TaPt2S3Se3 in P3m1 was studied in HSE06+D3(BJ), where its density of states within about 0.4 eV of the Fermi energy equals 0.176 states/eV per atom. Neutral v_Ba in BaVO2H in P4/mmm, No. 123 (30-site supercell) was studied in r²SCAN, where its density of states within about 0.4 eV of the Fermi energy equals 0.308 states/eV per atom, its spin polarisation near the Fermi level equals 99.88 %, its net spin magnetization integrated over the cell equals 10 μB and its maximum local spin moment equals 1.425 μB. Within r²SCAN, Si substituting for Ga (site 4 of 5) in Ga5Al3N5P3 in P3m1 (1 in 15) is found to have a density of states within about 0.4 eV of the Fermi energy of 0.093 states/eV per atom. Within r²SCAN+SOC, neutral V_Sc in Sc2PdCu in P4/mmm, No. 123 (32-site supercell) is found to have a density of states within about 0.4 eV of the Fermi energy of 0.669 states/eV per atom. Co_Ni in Zr5NiSb3 in P63/mcm, No. 193 (site fraction 1/4) was studied in HSE06 (remark: doubtful: the cells may be in different spin or electronic states, so their differences needn't come from the stated change), where its density of states within about 0.4 eV of the Fermi energy equals 0.484 states/eV per atom. Within r²SCAN, Cs_K in K2HfTaO6 in Fm-3m, No. 225 (site fraction 1/8) is found to have a density of states within about 0.4 eV of the Fermi energy of 0.529 states/eV per atom. Cd_Al in YPd2Al3 in P6/mmm, No. 191 (site fraction 1/18) was studied in vdW-DF3-opt2, where its density of states within about 0.4 eV of the Fermi energy equals 0.438 states/eV per atom. Within r²SCAN, neutral Au_In (11-fold site) in BaAu4In6 in P-6m2, No. 187 (33-site supercell) is found to have a density of states within about 0.4 eV of the Fermi energy of 0.348 states/eV per atom.